Within r²SCAN+rVV10, the reaction Si-C + H2 → Si-H + H-C of one molecule with one Si-C bond in amorphous hydrogenated silicon carbonitride (a-SiCN:H) containing 21 at.% hydrogen (Si46N32C26H28 model) (at one 1.9 Å bond picked for a low product, with the attacked Si bonded to 2 N and 2 C, and the leaving C to 3 Si at angles of 110° and 117° to the bond, in the product) (remark: the glass is a bond-switching model; other bonds change too) is found to have a partial charge of the attacked silicon from Bader analysis of 2.90 e, a Bader charge on the leaving C atom of -2.04 e, a net Bader charge on the reacting molecule's attacking H of -0.70 e and a QTAIM charge of the transferred H atom of 0.04 e.
A surface Al atom (bonded to 5 O, and to N of the adsorbate; 1.6 Å below the adsorbate-free surface's top heavy atom) beside intact adsorbed aniline on hydroxylated (1-102)-oriented α-Al2O3 slab with 4.1 singly coordinated and 4.1 bridging OH groups per nm² (θ = 0.82 nm⁻²) was studied in HSE06 ΔSCF on r²SCAN+rVV10 geometries (remark: its calibration, in a metal, may not carry over), where its Al 2p3/2 core-level binding energy (CLBE, from the surface's pre-adsorption vacuum level, aligned to one measured peak) equals 78.95 eV.
Within r²SCAN on r²SCAN+rVV10 geometries, an S atom (in COS; bonded to C) of reacted COS (inserted into a surface Si-Si bond) on Si(100)-(2×1):H,OH with one of each on every dimer and all OH along the same edge of the row (θ = 0.85 nm⁻²) (remark: the surface is metastable, as it has a lower form; other products may be lower; less sure, as electrons probably drifted into a level that the hole pulls down) is found to have a S Bader charge (core-hole state, incl. hole charge) of -0.06 e and a change in adsorbate Bader electron population from the ground state to the core-hole state (overestimates electron transfer) of 0.49.
Ga_i near the a-Al2O3/a-InGaZn4O7 interface (located 0.2 Å inside the amorphous Al2O3 layer from interface 1, coordinated by 4 O at charge +3 and by 3 O + 2 Zn at charge +1) was studied in HSE06 (remark: one site in one model; this method missed its lab check), where its isotropic HFCC (69Ga) of the atom with the largest spin population, charge state +2 equals 2593.8 MHz.
An O atom (bonded to 2 Ga and 1 Zn at 1.85 to 2.00 Å) (the higher in coupling of 2 such) in a-GaZnO (Ga:Zn = 5:1) (sample 7, generated by quenching, no defect introduced) was studied in LAK on r²SCAN geometries (remark: such values missed their lab check; a learned potential made the glass), where its C_Q(¹⁷O) equals 5.15 MHz.
Within PBEsol ΔSCF on r²SCAN+rVV10 geometries, a surface N atom (bonded to H and Si, and to O of the adsorbate; donating an H bond to O; 1.3 Å below the adsorbate-free surface's top heavy atom) beside adsorbed atomic O on β-Si3N4(0001) with 6.0 OH and 6.0 NH per nm² (coverage 0.67 per nm²) (remark: its lab check passed, but had no case like this; the surface is metastable, as it has a lower form; a bond of the surface opens) is found to have a N 1s core-level binding energy (CLBE, from the surface's pre-adsorption vacuum level, aligned to one measured peak) of 405.39 eV and a N 1s binding energy shift relative to the substrate peak of 2.47 eV.
Within LAK with a full core hole on r²SCAN geometries, an O atom (neighbours Ga at 1.93 Å (which has 4 O), Ga at 1.97 Å (4 O), Zn at 2.05 Å (4 O), Ga at 2.08 Å (4 O); 2.69 Å from the defect) at an O vacancy (charge +2; the missing O was bonded to 2 Ga and 2 Zn; nearest metals Ga at 2.1 Å, Zn at 2.4 Å, Zn at 2.8 Å, Ga at 3.0 Å and Zn at 3.4 Å) in a-GaZnO (Ga:Zn = 1:2) (spectrum broadened by 1 eV, photon energies calibrated using the experimental ZnO peak) (remark: such values missed their lab check; a learned potential made the glass; includes a lasting rearrangement of the glass) is found to have an O K-edge onset energy (σ = 0.25 Mb) of 532.95 eV, an O K-edge XAS centroid (528–548 eV) of 538.46 eV, a position of the 1st of 3 absorption peaks at the O K edge of 534.7 eV, a position of the 2nd of 3 oxygen K-edge absorption peaks of 537.2 eV and an E_peak (O K-edge absorption, peak 3 of 3) of 545.8 eV.
[Ce(C4H4O6)(OH)(H2O)4]⁺(aq) (dodecahedral, singlet, ligand bound by 1 alcohol OH and 2 carboxyl O, protonated at alcohol O and coordinated alcohol O; ligand, in any protonation state: L-tartrate) was studied in B3LYP-D4/C-PCM with no outer waters, where its d_min(Ce–O_carboxyl) equals 2.282 Å, its longest bond distance between Ce and a carboxyl O of the ligand equals 2.339 Å, its interatomic distance between Ce and the ligand's alcohol OH equals 2.594 Å, its length of the Ce–O(H) bond equals 2.074 Å, its shortest bond distance between cerium and an aqua ligand equals 2.507 Å and its Ce–H2O bond length (max) equals 2.547 Å.
atomic C adsorbed on Al-terminated NiAl(100) was studied in RPBE//rev-vdW-DF2 (remark: the same calculation in rev-vdW-DF2 missed its lab check), where its formation energy (reference species: CH4(g), H2(g)) equals 1.34 eV.
Within RPBE on rescaled r²SCAN geometries, the Ta_Cu–S_Cu defect pair in copper (Fm-3m) (108-site supercell, pair separation 4.56 Å, lattice-site separation 4.37 Å, 2 common host neighbors) (remark: the same calculation in r2SCAN missed its lab check on indium's pairs in Cu and Ag; the interaction reaches far, so further shells and periodic images may matter) is found to have an Eb (positive if bound) of 0.080 eV.
Within r2SCAN, an O atom (bonded to 2 Ga and 1 Zn; 3.19 Å from the defect) at an O vacancy (charge +2; the missing O was bonded to 2 Ga and 2 Zn; nearest metals Ga at 2.1 Å, Ga at 2.3 Å, Zn at 2.4 Å, Zn at 2.7 Å and Ga at 3.6 Å) in a-GaZnO (Ga:Zn = 2:1) (remark: such values missed their lab check; a learned potential made the glass) is found to have a C_Q(¹⁷O) of 3.69 MHz and a ηQ of 0.87.
An O atom (neighbours Zn at 1.91 Å (which has 4 O), Zn at 1.93 Å (4 O), Zn at 1.97 Å (4 O), In at 2.27 Å (6 O); 3.56 Å from the defect) at an O vacancy holding one H (charge +1; as H on metal; the missing O was bonded to 1 In and 3 Zn; nearest metals In at 1.8 Å, Zn at 2.1 Å, Zn at 2.2 Å, Zn at 2.2 Å and In at 3.3 Å) in a-InZnO (In:Zn = 1:3) was studied in r²SCAN ΔSCF (remark: not checked against measurements; a learned potential made the glass; without the cell's charged background, about 0.2 eV higher per unit of positive charge), where its O 1s chemical shift in binding energy, referenced to the average of all O sites in the defect-free film equals -0.26 eV.
A freestanding [10-10]-oriented nanowire, 0.64 nm in diameter, of Al3Pd2 (P-3m1) (Al9Pd6 per period, 15 atoms in total) was studied in RPBE on rescaled r²SCAN geometries (remark: partly reconstructed from the ideal cut), where its electronic density of states at the Fermi energy, N(EF) equals 0.555 states/(eV atom).
near-interface C_O plus H in an a-HfO2/a-InGaZn4O7 stack (0.2 Å deep in a-HfO2, measured from interface 1) was studied in HSE06 (remark: one site in one model; includes a wider rearrangement of the stack; an unsure charge correction; its depth differs with its charge; the passivant doesn't stay bonded at the defect; not checked against measurements), where its E_reaction (passivation, H2 reservoir) at EF = E_midgap of amorphous InGaZn4O7, negative for exothermic equals -1.15 eV.
Within PBE0-D3(BJ)//ωB97X-D3(BJ), the gas-phase oxygen transfer TaHCp2 + N2O → TaH(O)Cp2 + N2 (remark: the same calculation in ωB97M-V missed its lab check on transition metals' reaction enthalpies; strong spin-orbit coupling is left out) is found to have an enthalpy of reaction at 298 K of -420.2 kJ mol⁻¹.
The Si_Hf-Si_Hf complex in zircon-type hafnium silicate (charge +2, spin 1, about C1 symmetry, nucleus: Hf with 8 O at 2.08 to 2.33 Å, 4.01 Å from the atom with the most spin) was studied in HSE06 (remark: the isotropic part lacks core polarization), where its ¹⁷⁷Hf Fermi contact hyperfine interaction equals -8.21 MHz and its dipolar ¹⁷⁷Hf hyperfine coupling constant T (A∥ = a_iso + 2T) equals -0.25 MHz.
Within r²SCAN+rVV10 with HSE06 band edges, the Au_i defect in monoclinic arsenic telluride (with Δμ_Au = 0 eV relative to the elemental phase) (remark: a lower state may be missing; the defect may not keep this charge in a larger cell; not checked against measurements) is found to have an energy of formation for net charge +4 with the electron chemical potential at the VBM of 0.75 eV and an energy of formation for net charge +2 with the electron chemical potential at the VBM of 0.55 eV.
polar orthorhombic (Pca21) Hf0.25Zr0.75O2 with Al on 6.25% of the cation sites and compensating vacancies on 1.56% of the O sites (stress-free, one quasi-random Zr23Hf7Al2O63 cell, single domain, axis 1 the long one and 3 along the polarization as counted from fluorite) was studied in PBEsol (remark: not checked against measurements; functionals disagree widely), where its piezoelectric coefficient e33 equals -1.45 C m⁻².
the aqueous oxidation of the Si-C bond of Si(OH)2F-CH3 (a cluster model of a low-k organosilicate) by peracetic acid (3 further explicit waters, etchant at 1 mol/L, multistep oxidation) was studied in LC-ωPBE-D3(BJ)/SMD//B3LYP-D4 (remark: this method missed its lab check; B3LYP-D4 and ωB97M-V disagree, so the saddle may be misplaced), where its activation free energy at 25 °C (largest rise from the reactants or any earlier minimum) equals 175.4 kJ mol⁻¹ and its lg(k/s⁻¹) per bond from Eyring theory at 25 °C and c(etchant) = 1 mol/L equals -17.9.
An O atom (bonded to 2 In and 1 Ga; 2.99 Å from the defect) at an O vacancy holding one H (charge +1; as H on metal; the missing O was bonded to 3 In; nearest metals In at 2.0 Å, In at 2.1 Å, In at 2.3 Å, Zn at 2.8 Å and Ga at 3.3 Å) in amorphous In-Ga-Zn oxide (In:Ga:Zn = 3:1:1) was studied in r2SCAN (remark: not checked against measurements; a learned potential made the glass; includes a lasting rearrangement of the glass; without the cell's charged background, about 0.2 eV higher per unit of positive charge; with the core hole its sign may differ), where its initial-state chemical shift of the O 1s binding energy from its mean in the defect-free film equals 0.03 eV and its ΔEB(O 1s, initial state) with respect to the same site in the defect-free cell equals 0.30 eV.
Within r²SCAN ΔSCF, Al on La's site next to Si on La's site in hexagonal La2O3 (P-3m1) (charge -1, atom: O with 1 Si at 1.72 Å and 3 La at 2.54 to 2.80 Å, 1.7 Å from the defect) (remark: such values missed their lab check) is found to have an O 1s binding energy shift with respect to the corresponding site in the pristine bulk of 0.62 eV, an O 1s XPS chemical shift vs. the mean of all oxygen sites in the defect-free crystal of 0.75 eV, an O 1s initial-state CLS vs. the equivalent site in defect-free bulk of 0.37 eV and a final-state contribution to the O 1s core-level shift relative to the same site in the perfect crystal of 0.25 eV.
one Pt interstitial in carbon-doped oxide (SiCOH) with one in four bridges being CH2 (charge state q = 0, arithmetic mean over cells) was studied in r2SCAN (remark: the glass is a bond-switching model), where its Bader charge of platinum (Pt) at the beginning of the diffusion hop equals -0.55 e, its N↑ − N↓ in the initial state of migration equals 0.0 μ_B, its NN distance of Pt (initial state, IS, of the migration path) equals 2.00 Å and its host strain energy at the start of the migration path equals 3.95 eV.
interstitial Si near the interface of SiO2 on Si(001) (model 3) (0.2 Å deep in a-SiO2 from interface 1, coordination 2 O + 2 Si (q = +2), 1 O + 2 Si (q = 0)) was studied in TASK (remark: one site in one model; shallow levels aren't counted), where its equilibrium charge state for any Fermi level position in the Si gap equals 0.00 e.
Within RPBE on rescaled r²SCAN geometries, Br bound to the Al vacancy in AlN2Ti (I41/amd) (Br coordinated by 6 N, 3 Ti and 1 Al, one Ti atom moved onto a site of Al, vacancy formation energy included, Br referenced to Br2 gas, removed Al referenced to elemental Al) (remark: not checked against measurements) is found to have a solution energy E_sol excluding zero-point energy of 8.37 eV and a solution energy E_sol with r²SCAN ZPE of 8.41 eV.
Within r2SCAN, a Zn atom (with a share of the trapped electrons; neighbours O at 1.94, 1.99 and 2.09 Å; nearest metal Ga at 2.45 Å; 1.84 Å from the defect) at an O vacancy (charge 0; the missing O was bonded to 1 In, 1 Ga and 1 Zn; nearest metals Ga at 1.7 Å, Zn at 1.8 Å, Zn at 2.6 Å, In at 2.9 Å and Ga at 3.7 Å) in amorphous In-Ga-Zn oxide (In:Ga:Zn = 2:1:2) (remark: such values missed their lab check; a learned potential made the glass; the sign means little, as η is near 1) is found to have a zinc-67 quadrupolar coupling C_Q of 16.2 MHz and a ηQ of 0.89.
Within PBEsol, the band of the N-C stretch of CH3 bonded to N (mixed with the N-C stretch of CH2 bonded to C and N; the higher in wavenumber of 2 such; 3 modes per cell) at the reacting site after the step O-H* + Hf(NEtMe)4 → O-Hf(NEtMe)3* + HNEtMe on Ge(100)-(2×1), with one OH and one H on each dimer, and every OH on the same side of the row (1.3 nm² cell) (remark: the product may have lower forms) is found to have a mean harmonic wavenumber weighted by IR intensity of 1149 cm^-1.
Within r2SCAN, the V_C-F_C complex in 4H-silicon carbide (C(k) and C(k) sites, total magnetization 0 μ_B (q = +3) and 1 μ_B (q = +2), metastable structure at q = +3) (remark: from an extrapolated curve; such barriers missed their lab check, and real ones can be far lower) is found to have a classical electron-capture energy barrier from the crossing of the configuration-coordinate curves, initial charge +3 of 1.13 eV.
The Hf_Zr-C_O complex in monoclinic zirconia (charge -1, spin 1/2, on the O site with 4 Zr at a mean 2.21 Å, about C1 symmetry, nucleus: Zr with 6 O at 2.06 to 2.33 Å and 1 C at 2.19 Å, 2.19 Å from the atom with the most spin) was studied in HSE06 (remark: this charge is never the stable one; the isotropic part lacks core polarization), where its ⁹¹Zr anisotropic hyperfine coupling constant b (A∥ = a + 2b) equals -7.20 MHz.
gaseous GeH3Et (name: ethylgermane) was studied in binary-encounter-Bethe (BEB) theory on G0W0 levels//ωB97X-D3(BJ) (remark: not checked against measurements), where its total cross section for ionization by electron impact at 100 eV equals 10.3 Å², its total cross section for ionization by electron impact at 200 eV equals 7.81 Å², its total cross section for ionization by electron impact at 500 eV equals 4.43 Å² and its total cross section for ionization by electron impact at 1000 eV equals 2.64 Å².
Within LDA on r²SCAN+rVV10 geometries, the Cu/o-Hf0.5Zr0.5O2/Cu stack in short circuit ((001)-oriented Pca2_1 film, (110)-oriented metal) (8 cation layers thick, ordered alloy, fcc Cu strained to match the film, abrupt interfaces, single domain, polarization relative to cubic fluorite) (remark: the same calculation in r2SCAN+rVV10 missed its lab check; includes any change in the interface's bonding) is found to have an electron barrier change ΔΦn upon polarization switching (away from the electrode minus toward it) of -0.42 eV.
The V_O-Al_Si complex in α-quartz silica (P3221) (net spin moment: 1 μB for charge 0, 0 μB for charge -1) was studied in HSE06 (remark: one charge is never the lowest (negative U)), where its (0/−1) level relative to the valence band maximum equals 3.57 eV and its (0/−1) level's depth below the conduction band minimum equals 4.25 eV.
Within PBE0-D3(BJ) on r²SCAN+rVV10 geometries, the reaction Ta-O + HCl → Ta-Cl + H-O of one molecule with one Ta-O bond in a-Ta2O5 (single typical site: bond length 1.87 Å, Ta under attack with 6 O neighbors, departing O with 2 Ta neighbors and a bond angle of 135°) (remark: the same calculation in r2SCAN+rVV10 missed its lab check on reaction energies; a learned potential made the glass; other bonds change too; the search is unsure in glasses with a metal; the molecule splits at another bond first; the attacked bond doesn't fully break) is found to have an overall reaction energy from the free gas molecule and guest-free glass to the product (negative if downhill) of 0.99 eV.